Calculated properties

Ca3Mg4La (P4/mmm), neutral Ca interstitial, 32-atom cell | r2SCAN-L | density of states within about 0.4 eV of the Fermi energy: 0.850 states/eV per atom
Rh4PdAl5 (P4/mmm), neutral Pd vacancy, 40-atom cell | rev-vdW-DF2 | density of states within about 0.4 eV of the Fermi energy: 0.302 states/eV per atom
Al4Au3Sr2Sb (P-4m2, tetragonal), neutral interstitial H (H_i), calculated in a cell of 30 atoms | DFT (r2SCAN) | density of states within about 0.4 eV of the Fermi energy: 0.363 states/eV per atom
W7Ta (P-4m2, tetragonal), Zr atom occupying a Ta lattice site (ZrTa), 1-in-4 replacement | N12 | density of states within about 0.4 eV of the Fermi energy: 0.564 states/eV per atom
Ir3Si (I4/mcm, tetragonal), Sn atom occupying an Ir lattice site (SnIr) (12-fold site), 1-in-24 replacement | DFT (PBEsol) | density of states within about 0.4 eV of the Fermi energy: 0.499 states/eV per atom
PtRhMg6 (C2/m, monoclinic) | WC | density of states within about 0.4 eV of the Fermi energy: 0.348 states/eV per atom
Sn2CoZr6 (P-62m, hexagonal), Hf atom occupying a Zr lattice site (HfZr) (13-fold site), 1-in-18 replacement | r2SCAN+SOC | density of states within about 0.4 eV of the Fermi energy: 0.955 states/eV per atom
Zn8Ag4La (C2/m, monoclinic), neutral Zn self-interstitial (Zn_i), calculated in a cell of 26 atoms | DFT (r2SCAN) | density of states within about 0.4 eV of the Fermi energy: 0.346 states/eV per atom